Compound  Case  Theory  Remark  Result
regular Si-Si bond site in the near-interface region of SiO2 on (001)-oriented Si0.75Ge0.25 pseudomorphically strained to Si  1.6 Å into the Si0.75Ge0.25 from interface 1, total charge 0, reaction: Si-Si + HF → Si-F + H-Si  HISS + transition-state theory with a kT/h prefactor  one path at one site in one model; not checked against measurements  log10 of the zero-point-corrected forward rate per second (at 125 °C) -14.0; log10 of the zero-point-corrected forward rate per second (at 400 °C) -2.8
interface between Si4O5N2 and Si(001)  Si dangling bond (backed by three Si, a centre of the Pb family) near the interface, 0.9 Å into the Si from interface 1, total charge 0, reaction: Si-H + H′2 → Si-H′ + HH′  RPBE + transition-state theory with a kT/h prefactor  one path at one site in one model; the same calculation in HSE06 missed its lab check  log10 of the zero-point-corrected forward rate per second (at 125 °C) -8.9; log10 of the zero-point-corrected forward rate per second (at 400 °C) 0.3; log10 of the zero-point-corrected reverse rate per second (at 125 °C) -8.7; log10 of the zero-point-corrected reverse rate per second (at 400 °C) 0.3
O dangling bond (backed by one Ge) near the interface of GeO2 on Ge(001)  5.0 Å into the amorphous GeO2 from interface 2, total charge 0, reaction: O-H → bare O + H on a nearby anion  RPBE + transition-state theory with a kT/h prefactor  one path at one site in one model; not checked against measurements  log10 of the zero-point-corrected forward rate per second (at 125 °C) -7.7; log10 of the zero-point-corrected forward rate per second (at 400 °C) 1.0; log10 of the zero-point-corrected reverse rate per second (at 125 °C) 11.0; log10 of the zero-point-corrected reverse rate per second (at 400 °C) 12.0
normal Si-O bond near the interface of a-SiO2 on a-InGaZnO4  0.4 Å into the amorphous InGaZnO4 from interface 1, total charge 0, reaction: Si-O + H2S → Si-SH + H-O  HSE06 + transition-state theory with a kT/h prefactor  one path at one site in one model; not checked against measurements  log10 of the zero-point-corrected forward rate per second (at 125 °C) -31.1; log10 of the zero-point-corrected forward rate per second (at 400 °C) -12.9; log10 of the zero-point-corrected reverse rate per second (at 125 °C) -12.8; log10 of the zero-point-corrected reverse rate per second (at 400 °C) -2.1
dangling bond on a silicon atom with two Si and one O nearest neighbors, in the vicinity of the interface of the Si(001)/SiO2/HfO2 stack  0.6 Å into the Si from interface 1, the upper (001) face of Si against SiO2, total charge 0, reaction: Si• + HF → Si-F + H  r2SCAN+rVV10 + transition-state theory with a kT/h prefactor  one path at one site in one model; the released atom ends up bonded, not free; not checked against measurements  log10 of the zero-point-corrected forward rate per second (at 125 °C) -6.3; log10 of the zero-point-corrected forward rate per second (at 400 °C) 1.8; log10 of the zero-point-corrected reverse rate per second (at 125 °C) -7.3; log10 of the zero-point-corrected reverse rate per second (at 400 °C) 1.2
near-interface Si dangling bond with three Si back-bonds at Al2O3/Si(001)  0.5 Å into the Si from interface 2, the lower (001) face of Si against Al2O3, total charge 0, reaction: Si• + H2 → Si-H + H  RPBE + transition-state theory with a kT/h prefactor  one path at one site in one model; the released atom ends up bonded, not free; the same calculation in HSE06 missed its lab check  log10 of the zero-point-corrected forward rate per second (at 125 °C) 1.2; log10 of the zero-point-corrected forward rate per second (at 400 °C) 6.2; log10 of the zero-point-corrected reverse rate per second (at 125 °C) 3.4; log10 of the zero-point-corrected reverse rate per second (at 400 °C) 7.5
regular Al-O bond near the amorphous Al2O3/bixbyite In2O3(001) interface  0.4 Å into the amorphous Al2O3 from interface 1, total charge 0, reaction: Al-O + H2O → Al-OH + H-O  RPBE + transition-state theory with a kT/h prefactor  one path at one site in one model; the bonds that change differ from those named; not checked against measurements  log10 of the zero-point-corrected forward rate per second (at 125 °C) -1.1; log10 of the zero-point-corrected forward rate per second (at 400 °C) 4.8; log10 of the zero-point-corrected reverse rate per second (at 125 °C) 0.2; log10 of the zero-point-corrected reverse rate per second (at 400 °C) 5.6
ordinary oxygen site in the vicinity of the interface of amorphous Al2O3 on amorphous In3GaZn2O8  1.4 Å into the amorphous Al2O3 from interface 2, total charge +1, reaction: O-H → H on another O, sought towards the channel's middle  HISS + transition-state theory with a kT/h prefactor  one path at one site in one model; not checked against measurements  log10 of the zero-point-corrected forward rate per second (at 125 °C) 4.6; log10 of the zero-point-corrected forward rate per second (at 400 °C) 8.2; log10 of the zero-point-corrected reverse rate per second (at 125 °C) -14.3; log10 of the zero-point-corrected reverse rate per second (at 400 °C) -2.9
a regular Si-N bond near the interface of Si2N2O on Si(001)  2.2 Å into the amorphous Si2N2O from interface 1, total charge 0, reaction: Si-N + HF → Si-F + H-N  r2SCAN+rVV10 + transition-state theory with a kT/h prefactor  one path at one site in one model; the bonds that change differ from those named; may include a change elsewhere in the stack; more than one step, with one saddle converged; not checked against measurements  log10 of the zero-point-corrected forward rate per second (at 125 °C) 6.5; log10 of the zero-point-corrected forward rate per second (at 400 °C) 9.4; log10 of the zero-point-corrected reverse rate per second (at 125 °C) -16.4; log10 of the zero-point-corrected reverse rate per second (at 400 °C) -4.2
an O vacancy near the interface of amorphous Al2O3 on β-Ga2O3(-201)  1.1 Å into the amorphous Al2O3 from interface 1, total charge 0, reaction: the O vacancy + H2 → 2 H on its cations  r2SCAN + transition-state theory with a kT/h prefactor  one path at one site in one model; not checked against measurements  log10 of the zero-point-corrected forward rate per second (at 125 °C) 8.9; log10 of the zero-point-corrected forward rate per second (at 400 °C) 10.8; log10 of the zero-point-corrected reverse rate per second (at 125 °C) -19.8; log10 of the zero-point-corrected reverse rate per second (at 400 °C) -6.2
Si2=N• dangling bond near the Si3N4/polar GaN interfaces  5.2 Å into the amorphous Si3N4 from interface 1, the Ga face, (0001), of GaN against Si3N4, total charge 0, reaction: N• + H2 → N-H + H  r2SCAN + transition-state theory with a kT/h prefactor  one path at one site in one model; not checked against measurements  log10 of the zero-point-corrected forward rate per second (at 125 °C) 6.7; log10 of the zero-point-corrected forward rate per second (at 400 °C) 9.5; log10 of the zero-point-corrected reverse rate per second (at 125 °C) 5.0; log10 of the zero-point-corrected reverse rate per second (at 400 °C) 8.5
•Si≡C3 defect near the interface of SiO2 on polar-face 4H-SiC in model 3  0.6 Å into the 4H-SiC from interface 1, the Si face, (0001), of 4H-SiC against SiO2, total charge 0, reaction: Si• + H2 → Si-H + H  r2SCAN+rVV10 + transition-state theory with a kT/h prefactor  one path at one site in one model; the released atom ends up bonded, not free; the reactants have a lower arrangement; the same calculation in HSE06 missed its lab check  log10 of the zero-point-corrected forward rate per second (at 125 °C) 9.2; log10 of the zero-point-corrected forward rate per second (at 400 °C) 10.9